Calculated properties

| Compound | Space group | Theory | Theoretical Eg^SOC [eV] |
|---|---|---|---|
| Mn2RuTe6 | P-31m | r2SCAN+rVV10 | 0.00 |
| BaTaS3 | P63/mmc | hybrid DFT (HSE06) | 0.00 |